Computed values

In3AlCd2O8 (R-3m, no. 166) by LDA => energy of mixing from CdIn2O4 and CdAl2O4 in the Fd-3m structure 28.13 meV/atom